vdW-DF2 gives PH3 adsorbed on bare TiN(100) (coverage 0.86 per nm², intact) a shortest interfacial P-Ti bond, adsorbate P to substrate Ti of 2.74 Å.